Computed values

the Σ5 (210)[001] symmetric tilt grain boundary in β-Sn by RPBE (remark: the same calculation in r2SCAN missed its lab check; sensitive to the k-points) => grain boundary energy 0.106 J/m²
Ga2O3 (amorphous), O atom (neighbours Ga at 1.86 Å (which has 5 O), Ga at 1.90 Å (4 O), Ga at 1.95 Å (4 O); 2.54 Å from the defect) at interstitial H (charge 0; as H on metal; nearest metals Ga at 1.8 Å, Ga at 2.3 Å, Ga at 2.7 Å, Ga at 3.0 Å and Ga at 3.0 Å) by r2SCAN (remark: a learned potential made the glass; this form is never the stable one in HSE06) => atomic s spin population ρ_s in the PAW sphere 0.005 electrons, p-orbital spin population in the atom's PAW sphere 0.041 electrons